DFT results

Task: estimate the SCAN result for SrAg2Se2 in P-3m1.
Answer: E_form -1.0 eV per atom

Q: What does HSE06 give for HfAlSe in P4/nmm (remark: without LO-TO splitting)?
A: The highest-frequency Γ mode without LO–TO splitting is 395 1/cm.

Q: What does r²SCAN give for K2CdGeS4 in I-4?
A: The lattice parameter a is 7.200 angstrom, the cell parameter along the c axis is 8.348 angstrom, the density is 3.004 g cm⁻³ and the average nearest-neighbor distance is 2.516 angstrom.

Task: estimate the PET-OMat-S (machine-learned potential) result for NiAu2Sn2 in P-6m2.
Answer: single-crystal elastic constant C44 14.89 GPa, Hill-averaged Poisson ratio 0.403, polycrystalline longitudinal sound velocity 3.167 km s⁻¹, polycrystalline transverse sound velocity 1.278 km s⁻¹ and Debye temperature (elastic) 159.3 K